Simulation summary

formula & space group & case & method & remark & Q$_{int}$ (equilibrium, Mo-rich, from the most stable site) [eV] & Q$_{int}$ (equilibrium, C-rich, from the most stable site) [eV] \\
\hline
molybdenum monocarbide (MoC) & P$\bar{6}$m2 & dissolved Ni, rich limits set by the pure elements or spontaneous vacancies, ignoring other compounds & optB86b-vdW on r2SCAN geometries & not checked against measurements & 4.47 & 4.92 \\